AsCl₃, ultrathin sheet | DFT (PBE) | ionization potential: 7.34 eV
SnSSe, ultrathin sheet | DFT (PBEsol) (remark: doubtful) | ionization potential: 5.56 eV
PtZrS₂Se₂, ultrathin sheet | DFT (LDA) (remark: doubtful) | ionization potential: 5.84 eV
InS, ultrathin sheet, under an in-plane biaxial strain of +1.6% | hybrid DFT (HSE06) | ionization potential: 6.83 eV
GeSb₂STe₃, ultrathin sheet, uniaxial ε = -1.6% along the shortest lattice translation | hybrid DFT (HSE06) (remark: doubtful) | ionization potential: 4.51 eV
AsSbSeTe₂, ultrathin sheet | PW91 (remark: doubtful) | ionization potential: 4.79 eV
CdSnSSe, ultrathin sheet | HSEsol (remark: doubtful) | ionization potential: 4.51 eV
SrBiTe2F, sheet | HSE06@PBE | ionization potential: 5.32 eV
ZrS₂, ultrathin sheet, under an in-plane biaxial strain of +0.75% | DFT (r2SCAN) | ionization potential: 6.85 eV
WSSe, ultrathin sheet, under an in-plane biaxial strain of -1% | PBE+SOC (remark: doubtful) | ionization potential: 4.78 eV
PTeAsSe₂, ultrathin sheet | hybrid DFT (HSE06) (remark: doubtful: the step to a band edge, which was taken from another method's bands, may not hold here) | ionization potential: 4.95 eV
MoO₃, ultrathin sheet, under an in-plane biaxial strain of +2.25% | DFT (PBEsol) | ionization potential: 8.60 eV
AlInCdS₄, ultrathin sheet | DFT (PBE) (remark: doubtful) | ionization potential: 5.30 eV
PtZrS₄, ultrathin sheet, ε = +1.6% along the shortest lattice translation, zero transverse strain | revPBE | ionization potential: 5.99 eV
Bi2Te2S, sheet | DFT (r2SCAN) | ionization potential: 5.70 eV
BiInSe3, sheet, +3% biaxial strain in its plane | PBEsol+D3 (remark: doubtful) | ionization potential: 5.90 eV
PbCl₂, ultrathin sheet, under an in-plane biaxial strain of +3% | hybrid DFT (HSE06) | ionization potential: 7.86 eV
PbFI, ultrathin sheet, under an in-plane biaxial strain of -0.75% | DFT (PBEsol) | ionization potential: 6.48 eV
SnHf₂S₃Se₃, ultrathin sheet | DFT (PBEsol) | ionization potential: 5.98 eV
ZrSSe, sheet | DFT (r2SCAN) (remark: doubtful) | ionization potential: 6.13 eV
GaInSSe, ultrathin sheet, under an in-plane biaxial strain of +0.75% | DFT (PBE) (remark: doubtful) | ionization potential: 6.14 eV
PtSe₂, ultrathin sheet | LAK | ionization potential: 6.02 eV
MoS2, sheet | rev-vdW-DF2 | ionization potential: 6.13 eV
GaTe, ultrathin sheet | DFT (PBE) | ionization potential: 5.30 eV
MoWS₄, ultrathin sheet | hybrid DFT (HSE06) | ionization potential: 6.29 eV
In3Al2GaSe6, sheet | HSE06@PBE (remark: doubtful) | ionization potential: 6.57 eV
InTe, ultrathin sheet | DFT (PBEsol) | ionization potential: 5.49 eV
HfSe2, sheet | DFT (PBEsol) | ionization potential: 6.34 eV
As2O3, sheet | hybrid DFT (HSE06) | ionization potential: 7.00 eV
W₂Se₃Te, ultrathin sheet | HSE06@PBE (remark: doubtful) | ionization potential: 4.89 eV
WS₂, ultrathin sheet | hybrid DFT (HSE06) | ionization potential: 6.07 eV
WMoS2Se2, sheet, +1.5% biaxial strain in its plane | revTPSS | ionization potential: 5.57 eV